| Formula | Space group | Theory | Remark | Energy of formation [eV/atom] | expt. |
|---|---|---|---|---|---|
| ScN | P-6m2 | r²SCAN+rVV10 | - | -1.73 | ScN (Fm-3m): formation enthalpy = -284.5 kJ/mol (single crystal, 298 K) |
| CuAuIn₄ | I422 | DFT (r2SCAN) | - | -0.11 | - |
| Ag₄PdRh | Pmmm | DFT (r2SCAN) | - | 0.08 | - |
| InPd₄Sr | F4̄3m | PET-OMat-S (machine-learned potential) | - | -0.51 | - |
| Mn₆CoMg₃O₁₆ | P3m1 | BEEF-vdW | not the ground state | -1.95 | - |
| Ir₂TiSc | Cmmm | DFT (r2SCAN) | - | -1.00 | - |
| Si7C | Pm | optB88-vdW | - | 0.17 | - |
| HgCd₃Mg₂Se₆ | P3m1 | DFT (r2SCAN) | - | -0.91 | - |
| Cu₃PtCa₂ | R3̄m | DFT-PBEsol | - | -0.38 | - |
| Mg3ZrIr4 | Im-3m | hybrid DFT (HSE06) | doubtful: it includes the strain energy of another functional's geometry | -0.65 | - |
| double perovskite LiBa2ReO6 | Fm-3m | vdW-DF-cx | - | -2.70 | - |
| Ga5AsSb4 | Cm | PBEsol+D3(BJ) | doubtful: it includes the strain energy of another functional's geometry | -0.09 | - |
| CdZnCaBa | F4̄3m | hybrid DFT (HSE06) | doubtful: it includes the strain energy of another functional's geometry | -0.21 | - |
| Sc₃K₃Se₂STe₃ | Cm | DFT (r2SCAN) | - | -1.69 | - |
| BaCu2Ga2 | I4/mmm | DFT-PBEsol | - | -0.21 | - |
| HfGeO4 | Pmmm | DFT (r2SCAN) | - | -2.76 | - |
| AgAuMgSr | R3m | MACE-MPA-0 (machine-learned potential) | - | -0.49 | - |
| ZnGaLa | C2/m | DFT (LDA) | - | -0.56 | - |
| Sn₂Cu | Pnnm | AM05 | - | 0.05 | - |
| In₅Ge | Cmmm | hybrid DFT (HSE06) | doubtful: it relaxed to a cell whose proportions differ from the given one's by over 8% | 0.10 | - |
| Al₅Nb | P6₃22 | DFT (r2SCAN) | - | -0.24 | - |
| AuPt | P4/nmm | DFT-PBEsol | - | 0.03 | - |
| RhYBC | P4/nmm | vdW-DF-cx | doubtful: it includes the strain energy of another functional's geometry | -0.61 | - |
| TaB₄ | P6₃/mmc | hybrid DFT (HSE06) | doubtful: it includes the strain energy of another functional's geometry | -0.26 | - |